Calculated properties

Compound & Space group & System & Method & Result \\
\hline
Zn$_{4}$MnS$_{5}$ & Cm, No. 8 & (010) surface plane, top layer Zn$_{4}$MnS$_{5}$, then Zn$_{4}$MnS$_{5}$ & DFT (r2SCAN) & μ$_{loc}$ (topmost Mn atoms) 4.15 μB \\
C$_{2}$H$_{8}$Cl$_{2}$CuN$_{4}$ & C2/c, No. 15 & (100) surface plane, top layer H, then H, C, H, H and H & r²SCAN+rVV10 & μ$_{loc}$ (topmost Cu atoms) 0.56 μB \\
Gd$_{4}$Hf$_{3}$O$_{12}$ & P$\bar{1}$, No. 2 & (1$\bar{2}$0) surface plane, top layer O, then O, O and O & DFT (r2SCAN) & μ$_{loc}$ (topmost Gd atoms) 6.83 μB \\
ZnMn$_{3}$O$_{7}$ & R$\bar{3}$, No. 148 & (10$\bar{1}$4) surface plane, top layer O, then O and Mn & r²SCAN+U & μ$_{loc}$ (topmost Mn atoms) 2.50 μB \\
C$_{20}$H$_{26}$CoF$_{8}$N$_{4}$O$_{10}$ & P$\bar{1}$, No. 2 & (100) surface plane, top layer H, then H (out of OH), C, CH, a half-occupied layer of H, N, C (out of CH$_{2}$), N (out of CN), H, a half-occupied layer of C$_{4}$H$_{4}$, C (out of CN), 2 H (out of CH$_{2}$), a half-occupied layer of H, H, 2 H, O (out of OH), 2 O and F & r²SCAN+rVV10 & μ$_{loc}$ (topmost Co atoms) 2.60 μB \\
InMoO$_{4}$ & P2$_{1}$/c, No. 14 & (100) surface plane, top layer O, then Mo & r²SCAN+U & μ$_{loc}$ (topmost Mo atoms) 0.41 μB \\
LaMnSbO & P4/nmm & (101) surface, ending in La over MnO & DFT (r2SCAN) & μ$_{loc}$ (topmost Mn atoms) 4.17 μB \\
MgZnMnF6 & P-31c & (10-12) surface, ending in 2 F over 2 F and MgZn & r²SCAN+U & μ$_{loc}$ (topmost Mn atoms) 4.15 μB \\
WFe$_{2}$ & P6$_{3}$/mmc, No. 194 & (10$\bar{1}$0) surface plane, top layer a half-occupied layer of Fe, then 2 Fe and W$_{2}$Fe & DFT (r2SCAN) & μ$_{loc}$ (topmost Fe atoms) 3.04 μB \\
YRuO$_{4}$ & P2$_{1}$/c, No. 14 & (001) surface plane, top layer O, then Y & DFT (r2SCAN) & μ$_{loc}$ (topmost Ru atoms) 1.21 μB \\
Ba2CuTeO6 & P-1 & (111) surface, ending in Ba over O & DFT (r2SCAN) & μ$_{loc}$ (topmost Cu atoms) 0.58 μB \\
Ag$_{2}$Cr$_{2}$GeS$_{6}$ & C2/m, No. 12 & (001) surface plane, top layer a half-occupied layer of Ag, then 3 S & DFT (r2SCAN) & μ$_{loc}$ (topmost Cr atoms) 2.69 μB \\
α-vanadyl sulfate & - & (001) surface plane, top layer O, then 4 O & r²SCAN+U+rVV10 & μ$_{loc}$ (topmost V atoms) 0.72 μB \\
orthorhombic perovskite ytterbium chromite & - & (100) surface plane, top layer 2 O, then Yb & DFT (r2SCAN) & μ$_{loc}$ (topmost Yb atoms) 0.73 μB; μ$_{loc}$ (topmost Cr atoms) 2.02 μB \\
Sc$_{5}$Te$_{4}$ & I4/m, No. 87 & (110) surface plane, top layer Te, then Sc & r²SCAN+rVV10 & μ$_{loc}$ (topmost Sc atoms) 0.54 μB \\
MnCo$_{2}$Al$_{4}$ & R$\bar{3}$m, No. 166 & (0001) surface plane, top layer Al, then Co & DFT (r2SCAN) & μ$_{loc}$ (topmost Mn atoms) 3.18 μB \\